crystal & space group & case & theory & remark & result \\
\hline
gallium(III) arsenide & F$\bar{4}$3m, no. 216 & ordered alloy with Al on 1 of 4 Ga sites, cell formula Ga$_{3}$AlAs$_{4}$, SG P$\bar{4}$3m, charge 0, shear plane (111), shear direction [11$\bar{2}$], other σ$_{ij}$ = 0 & r2SCAN meta-GGA & - & strain normal to the plane (at 1.4% shear strain) 0.0 %; strain normal to the plane (at 3.5% shear strain) 0.0 %; strain normal to the plane (at 7% shear strain) 0.1 %; strain normal to the plane (at 10.5% shear strain) 0.1 %; strain normal to the plane (at 14% shear strain) 0.1 %; strain normal to the plane (at 17.5% shear strain) 0.1 % \\
hexagonal carborundum & P6$_{3}$mc, no. 186 & 4H phase, isotropic in-plane tensile strain in (0001), relaxed along the plane normal & r2SCAN meta-GGA & - & strain normal to the plane (at 0.8% biaxial strain) -0.1 %; strain normal to the plane (at 2% biaxial strain) -0.3 %; strain normal to the plane (at 4% biaxial strain) -0.6 %; strain normal to the plane (at 6% biaxial strain) -0.9 %; strain normal to the plane (at 8% biaxial strain) -1.1 %; strain normal to the plane (at 10% biaxial strain) -1.3 % \\
MoSi2 & I4/mmm & C11b structure, in shear on (011) along [100], other stresses relaxed & r2SCAN meta-GGA & - & strain normal to the plane (at 1.4% shear strain) 0.0 %; strain normal to the plane (at 3.5% shear strain) 0.1 %; strain normal to the plane (at 7% shear strain) 0.5 %; strain normal to the plane (at 10.5% shear strain) 1.0 %; strain normal to the plane (at 14% shear strain) 1.9 % \\
orthorhombic titanium disilicide & Fddd, no. 70 & C54 crystal, b axis shortest and c longest, [100](001) shear loading, all stresses but the applied shear relaxed & r2SCAN meta-GGA & - & strain normal to the plane (at 21% shear strain) 1.7 %; strain normal to the plane (at 24.5% shear strain) 2.7 %; strain normal to the plane (at 26.2% shear strain) 3.2 %; strain normal to the plane (at 28% shear strain) 3.7 % \\
elemental silicon & Fd$\bar{3}$m, no. 227 & ordered alloy with Al on 1 of 16 Si sites, cell formula Si$_{15}$Al, SG F$\bar{4}$3m, charge 0, shear plane (111), shear direction [11$\bar{2}$], other σ$_{ij}$ = 0 & r2SCAN meta-GGA & - & strain normal to the plane (at 1.4% shear strain) 0.0 %; strain normal to the plane (at 3.5% shear strain) -0.1 %; strain normal to the plane (at 7% shear strain) -0.2 %; strain normal to the plane (at 10.5% shear strain) -0.3 %; strain normal to the plane (at 14% shear strain) -0.3 %; strain normal to the plane (at 17.5% shear strain) -0.3 % \\
C & Fd-3m & in shear on (111) along [1-10], other stresses relaxed & r2SCAN meta-GGA & - & strain normal to the plane (at 21% shear strain) 1.9 %; strain normal to the plane (at 24.5% shear strain) 2.5 %; strain normal to the plane (at 28% shear strain) 3.2 %; strain normal to the plane (at 29% shear strain) 3.7 %; strain normal to the plane (at 29.8% shear strain) 3.9 %; strain normal to the plane (at 30.6% shear strain) 4.5 % \\
cubic elemental silver & Fm$\bar{3}$m, no. 225 & pure shear stress on the (001) plane in the [100] direction & r2SCAN meta-GGA & - & strain normal to the plane (at 12.2% shear strain) 4.1 %; strain normal to the plane (at 14% shear strain) 5.4 % \\
RuAl & Pm-3m & in shear on (112) along [11-1], other stresses relaxed & r2SCAN meta-GGA & run without spin, though a magnetic state lies lower at the highest stress; past the first instability in r2SCAN & strain normal to the plane (at 21% shear strain) 3.0 %; strain normal to the plane (at 24.5% shear strain) 4.6 %; strain normal to the plane (at 26.5% shear strain) 5.6 %; strain normal to the plane (at 28% shear strain) 6.5 %; strain normal to the plane (at 31.5% shear strain) 8.5 % \\
cubic indium(III) phosphide & F$\bar{4}$3m, no. 216 & pure shear stress on the (001) plane in the [110] direction & r2SCAN meta-GGA & - & strain normal to the plane (at 21% shear strain) 3.4 %; strain normal to the plane (at 24.5% shear strain) 4.3 %; strain normal to the plane (at 28% shear strain) 5.3 %; strain normal to the plane (at 31.5% shear strain) 6.5 %; strain normal to the plane (at 35% shear strain) 7.5 %; strain normal to the plane (at 38.5% shear strain) 10.4 % \\
cubic aluminium arsenide & F$\bar{4}$3m, no. 216 & pure shear stress on the (111) plane in the [11$\bar{2}$] direction & r2SCAN meta-GGA & - & strain normal to the plane (at 1.4% shear strain) 0.0 %; strain normal to the plane (at 3.5% shear strain) 0.0 %; strain normal to the plane (at 7% shear strain) 0.0 %; strain normal to the plane (at 10.5% shear strain) 0.0 %; strain normal to the plane (at 14% shear strain) 0.0 %; strain normal to the plane (at 17.5% shear strain) -0.1 % \\
hexagonal tantalum mononitride & P$\bar{6}$m2, no. 187 & WC structure, sheared on the (11$\bar{2}$2) plane in the [$\bar{1}$$\bar{1}$23] direction, all other stresses zero & r2SCAN meta-GGA & - & strain normal to the plane (at 21% shear strain) 2.5 %; strain normal to the plane (at 24.5% shear strain) 4.2 %; strain normal to the plane (at 28% shear strain) 6.9 %; strain normal to the plane (at 29.8% shear strain) 8.5 %; strain normal to the plane (at 31.5% shear strain) 11.2 % \\
cubic nickel monoaluminide & Pm$\bar{3}$m, no. 221 & pure shear stress on the (110) plane in the [001] direction & r2SCAN meta-GGA & past the first instability in r2SCAN & strain normal to the plane (at 21% shear strain) 6.3 %; strain normal to the plane (at 24.5% shear strain) 7.9 %; strain normal to the plane (at 28% shear strain) 9.5 %; strain normal to the plane (at 31.5% shear strain) 11.1 % \\